Simulation summary

Q: What does PBEsol give for the (10-10) surface of RuTi5 in P6_3/mmc, #194 (14.1-Å-thick slab)?
A: The density of states within about 0.2 eV of the Fermi level is 1.426 states/eV per atom.

Task: estimate the HSEsol result for the (100) surface of TiNi3Al4 in I4/mmm (7.7 Å film).
Answer: density of states within about 0.2 eV of the Fermi level 0.377 states/eV per atom, spin polarisation near the Fermi level -8.48 % and largest spin moment on one atom 1.438 μB

Q: What does r2SCAN+SOC give for TaPt2 in I4/mmm?
A: The density of states within about 0.2 eV of the Fermi level is 0.395 states/eV per atom and the mean Fermi velocity is 5.129 10⁵ m/s.

Q: What does PBEsol give for the (10-10) surface of HfN in P63/mmc (5.4 Å film)?
A: The density of states within about 0.2 eV of the Fermi level is 0.494 states/eV per atom.

Q: What does PBEsol give for the (100) surface of Sn3RuSr in I4mm, #107 (7.2-Å-thick slab)?
A: The density of states within about 0.2 eV of the Fermi level is 0.798 states/eV per atom.

Task: estimate the PBEsol result for the (100) surface of CoPt3Ni2 in C2/m (19.4 Å film).
Answer: density of states within about 0.2 eV of the Fermi level 1.346 states/eV per atom, spin polarisation near the Fermi level -59.86 % and largest spin moment on one atom 1.976 μB

Q: What does HSE06 give for the (110) surface of ordered Ta0.5Nb0.5Mo in P4/mmm, #123 (9.0-Å-thick slab)?
A: The density of states within about 0.2 eV of the Fermi level is 0.713 states/eV per atom.

Q: What does rev-vdW-DF2 give for the (11-20) surface of Au2Sb in P6_3/mmc, #194 (4.2-Å-thick slab) (remark: doubtful)?
A: The density of states within about 0.2 eV of the Fermi level is 0.605 states/eV per atom.

Q: What does r2SCAN give for AlPt2Sc3 in Immm, #71?
A: The density of states within about 0.2 eV of the Fermi level is 0.614 states/eV per atom.

Task: estimate the r2SCAN+SOC result for the (0001) surface of TaRh3 in R-3m (17.7 Å film).
Answer: density of states within about 0.2 eV of the Fermi level 0.768 states/eV per atom

Q: What does r2SCAN give for the (110) surface of Zr6C5 in C2/m, #12 (4.7-Å-thick slab)?
A: The density of states within about 0.2 eV of the Fermi level is 0.784 states/eV per atom.

Task: estimate the SOGGA result for GaNi2Ti2 in P4/mbm, #127.
Answer: density of states within about 0.2 eV of the Fermi level 0.625 states/eV per atom

Q: What does r2SCAN+rVV10 give for NiMoAs in P-62m, #189?
A: The density of states within about 0.2 eV of the Fermi level is 0.777 states/eV per atom.

Q: What does N12 give for the (110) surface of V2MoMn in F-43m (6.2 Å film)?
A: The density of states within about 0.2 eV of the Fermi level is 1.337 states/eV per atom.

Q: What does WC give for BiAs3 in R-3m, #166?
A: The density of states within about 0.2 eV of the Fermi level is 0.161 states/eV per atom.

Task: estimate the r2SCAN+D4 result for the (11-20) surface of BaMgAu2Al2 in P-3m1 (9.0 Å film).
Answer: density of states within about 0.2 eV of the Fermi level 0.410 states/eV per atom

Q: What does HSE06 give for MoV3 in Cmcm, #63?
A: The density of states within about 0.2 eV of the Fermi level is 1.008 states/eV per atom.

Task: estimate the HSE12 result for the (110) surface of Zn2PdTa in P4/mmm, #123 (8.1-Å-thick slab).
Answer: density of states within about 0.2 eV of the Fermi level 0.412 states/eV per atom

Q: What does r2SCAN+SOC give for the (10-10) surface of HfIrIn in P-62m (8.8 Å film)?
A: The density of states within about 0.2 eV of the Fermi level is 0.455 states/eV per atom.

Task: estimate the PBEsol result for the (010) surface of PtTiGe2 in Pmc2_1, #26 (6.4-Å-thick slab).
Answer: density of states within about 0.2 eV of the Fermi level 0.695 states/eV per atom

Q: What does WC give for a (110)-oriented slab of LaCaS2 (parent-cubic {100} orientation, thickness of about 12 Å, with replacement of the outermost calcium by magnesium)?
A: The density of states within about 0.2 eV of the Fermi level is 0.387 states/eV per atom.

Q: What does PBEsol give for the (001) surface of NbMo2 in I4/mmm (19.1 Å film)?
A: The density of states within about 0.2 eV of the Fermi level is 1.026 states/eV per atom.

Task: estimate the LDA result for the (001) surface of VAgSrTe3 in P2_1/m, #11 (9.4-Å-thick slab).
Answer: density of states within about 0.2 eV of the Fermi level 0.608 states/eV per atom, spin polarisation near the Fermi level 99.98 % and largest spin moment on one atom 2.375 μB

Task: estimate the SG4 result for the (010) surface of WYO4 in C2/c, #15 (16.4-Å-thick slab).
Answer: density of states within about 0.2 eV of the Fermi level 0.504 states/eV per atom

Task: estimate the PBEsol result for Ga2AuIrLa in P4/nmm, #129.
Answer: density of states within about 0.2 eV of the Fermi level 0.694 states/eV per atom

Q: What does HSE06 give for the (10-10) surface of Ni5Mo in P-62m, #189 (3.8-Å-thick slab)?
A: The density of states within about 0.2 eV of the Fermi level is 0.597 states/eV per atom.

Q: What does PBEsol give for Ga2MoTi3 in P4/mmm, #123?
A: The density of states within about 0.2 eV of the Fermi level is 0.577 states/eV per atom, the shear modulus (Hill average) is 50.69 GPa, the Young's modulus (Hill average) is 136.0 GPa, the elastic constant C11 is 196.9 GPa, the elastic constant C12 is 142.7 GPa and the elastic constant C13 is 103.7 GPa.

Task: estimate the r2SCAN result for the (100) surface of Ni5Ta in Cmmm, #65 (3.6-Å-thick slab).
Answer: density of states within about 0.2 eV of the Fermi level 1.048 states/eV per atom

Task: estimate the HSE06 result for AlZn2CaSi in I-4m2, #119.
Answer: density of states within about 0.2 eV of the Fermi level 0.148 states/eV per atom

Q: What does SOGGA give for the (311) surface of Pd3Cu in Pm-3m (11.5 Å film) (remark: doubtful)?
A: The density of states within about 0.2 eV of the Fermi level is 1.135 states/eV per atom.

Task: estimate the optB86b-vdW result for Sn4Ni3 in R-3m, #166.
Answer: density of states within about 0.2 eV of the Fermi level 0.385 states/eV per atom

Task: estimate the r2SCAN result for the (10-10) surface of InPdTi in P6_3/mmc, #194 (4.0-Å-thick slab).
Answer: density of states within about 0.2 eV of the Fermi level 1.314 states/eV per atom